First-principles data

- Ga2BeO4 (R-3): r²SCAN volume 11 A^3/atom
- rock-salt nickel oxide: Boltzmann equation in r²SCAN+U mean relative phonon linewidth at 300 K (r2SCAN+U) 1.3 %
- Tl4Mg4Pr3 (Immm): r²SCAN theoretical density 7.60 g cm⁻³, energy above the convex hull of competing phases -22 meV per atom, Fermi-level density of states 0.29 per eV per atom
- Tl8S3Cl2 (C2/m), (111) surface plane: r²SCAN+rVV10 (remark: perhaps lowered by a distortion) surface energy 0.3 J/m²